We ran r2SCAN+U on Cu$_3$ZnNi$_4$O$_{12}$ [Im-3] and found that its states at the Fermi level is 0.18 per eV per atom.

We ran DFT-r2SCAN on FeNi6Pt2 [C2/m] and found that its states at the Fermi level is 0.86 per eV per atom.

When LaAu2Ga [P63/mmc] is calculated with DFT-r2SCAN, the states at the Fermi level is 0.61 per eV per atom.

We ran DFT-r2SCAN on Ta$_3$SiS$_6$ [P6$_3$/mcm] and found that its states at the Fermi level is 0.25 per eV per atom.

We ran DFT-r2SCAN on Ni$_2$Pd$_6$Zn [Fmmm] and found that its states at the Fermi level is 0.79 per eV per atom.

We ran DFT-r2SCAN on SrMg$_2$Au$_4$Al [R-3m] and found that its states at the Fermi level is 0.40 per eV per atom.

When HfPd$_6$Au$_2$ [P4$_2$/mnm] is calculated with DFT-r2SCAN, the states at the Fermi level is 0.37 per eV per atom.

We ran DFT-r2SCAN on Sc2CrB6 [Pbam] and found that its states at the Fermi level is 0.19 per eV per atom.

When WCr2Ni9 [P4/mmm] is calculated with DFT-r2SCAN, the states at the Fermi level is 0.82 per eV per atom.

When Mg$_{11}$Pd$_4$Au$_9$ [Cmmm] is calculated with DFT-r2SCAN, the states at the Fermi level is 0.30 per eV per atom.

We ran DFT-r2SCAN on Ni4Pd3Pt2 [C2/m] and found that its states at the Fermi level is 0.83 per eV per atom.

We ran DFT-r2SCAN on Nb$_5$Mo$_5$Si$_6$ [Cm] and found that its states at the Fermi level is 0.57 per eV per atom.

When Sc3Zr3IrTe2 [P-62m] is calculated with DFT-r2SCAN, the states at the Fermi level is 0.68 per eV per atom.

We ran DFT-r2SCAN on Nb$_4$AlC$_2$As [P-6m2] and found that its states at the Fermi level is 0.36 per eV per atom.

When CaNi$_3$PtB [P6/mmm] is calculated with DFT-r2SCAN, the states at the Fermi level is 0.38 per eV per atom.

We ran DFT-r2SCAN on CaRuPtGe$_2$ [I-4m2] and found that its states at the Fermi level is 0.28 per eV per atom.